1. Gd$_2$BaS$_4$ [Pnma]: Boltzmann equation in the hybrid HSE06 share of the lattice thermal conductivity that is tunnelling between modes at 300 K by the Boltzmann equation in HSE06 6.64 %, mean width of the phonons, as a share of their frequency, at 300 K by the Boltzmann equation in HSE06 2.08 %
2. Ta$_2$Ba$_2$O$_7$ [Cmcm]: Boltzmann equation in the hybrid HSE06 share of the lattice thermal conductivity that is tunnelling between modes at 300 K by the Boltzmann equation in HSE06 15.23 %, mean width of the phonons, as a share of their frequency, at 300 K by the Boltzmann equation in HSE06 3.13 %, mean lattice thermal conductivity in HSE06 at 300 K 3.37 W/(m K)
3. pyrochlore yttrium pyrogermanate: Boltzmann equation in the hybrid HSE06 share of the lattice thermal conductivity that is tunnelling between modes at 300 K by the Boltzmann equation in HSE06 9.38 %, ratio of the best direction's lattice thermal conductivity to the worst's at 300 K by the Boltzmann equation in HSE06 1.00, lattice thermal conductivity in its worst direction at 300 K by the Boltzmann equation in HSE06 6.54 W/(m K), mean width of the phonons, as a share of their frequency, at 300 K by the Boltzmann equation in HSE06 2.60 %, mean lattice thermal conductivity in HSE06 at 300 K 6.54 W/(m K)
4. SnAsN3 [P21]: Boltzmann equation in the hybrid HSE06 share of the lattice thermal conductivity that is tunnelling between modes at 300 K by the Boltzmann equation in HSE06 0.87 %, ratio of the lattice thermal conductivity in HSE06 at 300 K in the best direction to that in the worst 1.24, lattice thermal conductivity in HSE06 at 300 K in the worst direction 9.94 W/(m K), mean width of the phonons, as a share of their frequency, in HSE06 at 300 K 1.1 %, mean lattice thermal conductivity at 300 K by the Boltzmann equation in HSE06 11.45 W/(m K)
5. Hf(CN$_2$)$_2$ (hafnium carbodiimide) [Pbcn]: Boltzmann equation in the hybrid HSE06 share of the lattice thermal conductivity that is tunnelling between modes at 300 K by the Boltzmann equation in HSE06 16.06 %, ratio of the best direction's lattice thermal conductivity to the worst's at 300 K by the Boltzmann equation in HSE06 1.65, lattice thermal conductivity in its worst direction at 300 K by the Boltzmann equation in HSE06 1.74 W/(m K), mean width of the phonons, as a share of their frequency, at 300 K by the Boltzmann equation in HSE06 3.46 %, mean lattice thermal conductivity in HSE06 at 300 K 2.2 W/(m K)
6. InLa$_2$Te [Cmcm]: Boltzmann equation in the hybrid HSE06 share of the lattice thermal conductivity that is tunnelling between modes at 300 K by the Boltzmann equation in HSE06 2.42 %, mean width of the phonons, as a share of their frequency, at 300 K by the Boltzmann equation in HSE06 0.85 %
7. monoclinic scandium oxyfluoride [P2$_1$/c]: Boltzmann equation in the hybrid HSE06 share of the lattice thermal conductivity that is tunnelling between modes at 300 K by the Boltzmann equation in HSE06 8.10 %, ratio of the best direction's lattice thermal conductivity to the worst's at 300 K by the Boltzmann equation in HSE06 1.53, lattice thermal conductivity in its worst direction at 300 K by the Boltzmann equation in HSE06 5.75 W/(m K), mean width of the phonons, as a share of their frequency, at 300 K by the Boltzmann equation in HSE06 2.10 %, mean lattice thermal conductivity in HSE06 at 300 K 7.26 W/(m K)
8. Al$_2$CaP$_2$ [P6$_3$/mmc]: Boltzmann equation in the hybrid HSE06 share of the lattice thermal conductivity that is tunnelling between modes at 300 K by the Boltzmann equation in HSE06 1.46 %, ratio of the best direction's lattice thermal conductivity to the worst's at 300 K by the Boltzmann equation in HSE06 1.52, lattice thermal conductivity in HSE06 at 300 K in the worst direction 11.68 W/(m K), mean width of the phonons, as a share of their frequency, at 300 K by the Boltzmann equation in HSE06 0.68 %, mean lattice thermal conductivity at 300 K by the Boltzmann equation in HSE06 15.70 W/(m K)
9. Al$_4$CdAs$_4$Se [R3m]: Boltzmann equation in the hybrid HSE06 share of the lattice thermal conductivity that is tunnelling between modes at 300 K by the Boltzmann equation in HSE06 0.56 %, ratio of the best direction's lattice thermal conductivity to the worst's at 300 K by the Boltzmann equation in HSE06 3.69, lattice thermal conductivity in its worst direction at 300 K by the Boltzmann equation in HSE06 5.91 W/(m K), mean width of the phonons, as a share of their frequency, at 300 K by the Boltzmann equation in HSE06 0.56 %, mean lattice thermal conductivity in HSE06 at 300 K 16.5 W/(m K)
10. InAsTe$_3$ [P2$_1$/m]: Boltzmann equation in the hybrid HSE06+D3 (remark: relaxed again to a c axis 7% shorter than its try's) share of the lattice thermal conductivity that is tunnelling between modes at 300 K by the Boltzmann equation in HSE06 12.21 %, mean width of the phonons, as a share of their frequency, at 300 K by the Boltzmann equation in HSE06 3.21 %
11. CuCrTe2 [R3m]: Boltzmann equation in the hybrid HSE06 share of the lattice thermal conductivity that is tunnelling between modes at 300 K by the Boltzmann equation in HSE06 1.42 %, mean width of the phonons, as a share of their frequency, at 300 K by the Boltzmann equation in HSE06 2.44 %
12. InCdAsS [R3m]: Boltzmann equation in the hybrid HSE06 share of the lattice thermal conductivity that is tunnelling between modes at 300 K by the Boltzmann equation in HSE06 0.47 %, ratio of the best direction's lattice thermal conductivity to the worst's at 300 K by the Boltzmann equation in HSE06 1.02, lattice thermal conductivity in its worst direction at 300 K by the Boltzmann equation in HSE06 14.61 W/(m K), mean width of the phonons, as a share of their frequency, at 300 K by the Boltzmann equation in HSE06 1.19 %, mean lattice thermal conductivity in HSE06 at 300 K 14.71 W/(m K)